First-principles data

monoclinic hafnium dioxide (No. 14), Sc at the Hf position next to Sc at the Hf position | HSE06 (remark: the host may rearrange around Sc_Hf–Sc_Hf(+1)) | total magnetic moment in charge state +1 1 μ_B
β-carborundum, H in an interstitial position | HSE06 | total magnetic moment in charge state +1 0 μ_B | total magnetic moment in charge state -1 0 μ_B
sapphire (aluminium oxide), Mg at the Al position next to an O-site vacancy | HSE06 | total magnetic moment in charge state +1 0 μ_B | total magnetic moment in charge state 0 1 μ_B | total magnetic moment in charge state -1 0 μ_B
monoclinic gallia, H in an interstitial position | HSE06 | total magnetic moment in charge state +1 0 μ_B
diamond cubic elemental silicon (No. 227), substitutional Au atom next to a substitutional B atom | HSE06 | total magnetic moment in charge state +1 1 μ_B
α-quartz silicon(IV) oxide, C at the O position next to Hf at the Si position | HSE06 | total magnetic moment in charge state 0 2 μ_B
monoclinic ZrO2 (P21/c), Ge on Zr's site next to Ti on Zr's site | HSE06 (remark: the host may rearrange around Ge_Zr–Ti_Zr(+2)) | total magnetic moment in charge state +2 2 μ_B